1. a free-standing (010) film of 10 cation layers cut from θ (C2/m) Al2O3, indexed on a 11.8 × 2.9 × 5.6 Å cell, with 3 HF taken up on each face per 64 Å² cell: r²SCAN on r²SCAN+rVV10 geometries (remark: not checked against measurements; sensitive to the arrangement of H) magnitude of the difference between its faces' vacuum levels 0.00 eV
2. a free-standing (110) film of 10 cation layers cut from zinc blende (F-43m) GaN, indexed on a 4.5 × 4.5 × 4.5 Å cell, 2×2 cell, with 6 H2O taken up on each face per 57 Å² cell: r²SCAN on r²SCAN+rVV10 geometries (remark: not checked against measurements; some molecules are loosely bound and turn easily; sensitive to the arrangement of H) magnitude of the difference between its faces' vacuum levels 0.01 eV
3. a free-standing (100) film of 6 cation layers cut from antipolar orthorhombic (Pbca) Hf0.5Zr0.5O2, indexed on a 10.0 × 5.2 × 5.1 Å cell, Hf and Zr in alternate planes, with 1 NH3 taken up on each face per 27 Å² cell: LDA on r²SCAN+rVV10 geometries (remark: not checked against measurements; sensitive to the arrangement of H) magnitude of the difference between its faces' vacuum levels 0.01 eV
4. a free-standing (010) film of 6 cation layers cut from polar orthorhombic (Pmn21) HfO2, indexed on a 3.4 × 5.1 × 3.8 Å cell, with 2 H2O taken up on each face per 26 Å² cell: PBEsol on r²SCAN+rVV10 geometries (remark: not checked against measurements; sensitive to the arrangement of H) magnitude of the difference between its faces' vacuum levels 0.01 eV
5. freestanding anatase (I41/amd) TiO2 (110) slab with 12 cation layers, with 1 HF taken up on each face per 25 Å² cell: LDA on r²SCAN+rVV10 geometries (remark: not checked against measurements; sensitive to the arrangement of H) magnitude of the difference between its faces' vacuum levels 0.01 eV
6. substrate-free (0001) slab of 4 cation planes cut from hexagonal La2O3 (space group P-3m1), indexed on a 3.9 × 3.9 × 6.1 Å cell, 2×2 cell, with 1 NH3 taken up on each face per 53 Å² cell: PBEsol on r²SCAN+rVV10 geometries (remark: not checked against measurements; sensitive to the arrangement of H) magnitude of the difference between its faces' vacuum levels 0.00 eV